Simulation summary

crystal & case & method & remark & result \\
\hline
pristine TiN(100) & MoCl5 adsorbed on a full inhibitor layer of butylphosphonic acid (bound by BuPO3H2 → PC4H10O3* + ½ H2; 5.6 per nm²), less one molecule per cell,, cell footprint 1.78 nm² & r2SCAN+rVV10 & the adsorbed precursor is ionized, so this holds only at about one per cell & shortest distance from the molecule's Cl to an inhibitor's H 2.55 Å; height of the precursor's Mo above the undisturbed layer's top heavy atom 1.0 Å; net Bader charge of the adsorbed molecule -0.74 e \\
bare (110) face of tungsten & WCl5 adsorbed on a full inhibitor layer of bis(dimethylamino)dimethylsilane (bound by SiMe2(NMe2)2 → SiC4H12N* + C2H6N*; 1.3 per nm²), cell footprint 1.48 nm² & r2SCAN+rVV10 & it binds more strongly between the inhibitors; the adsorbed precursor is ionized, so this holds only at about one per cell & shortest distance from the molecule's Cl to an inhibitor's H 2.61 Å; height of the precursor's W above the undisturbed layer's top heavy atom 2.6 Å; net Bader charge of the adsorbed molecule -0.72 e \\